Simulation summary

## α-quartz SiO$_{2}$(0001) with a silanol number of 9.7 OH/nm² (all geminal), etch step (*O)2SiF(OH) + HF(g) + H2O(g) → (*O)2SiF2 + H2O(g) + H2O(g) (HF replacing OH, with H2O as the proton's relay), 1.44 nm² cell
transition-state theory on r²SCAN+rVV10 results
remark: this method missed its lab check on barriers; the products lie above the transition state
log10 of the rate constant in s⁻¹ for reaction from the adsorbed state at 25 °C: -1.1
log10 of the rate constant in s⁻¹ for reaction from the adsorbed state at 250 °C: 4.7
log10 of the rate constant in s⁻¹ for reaction from the adsorbed state at 600 °C: 7.8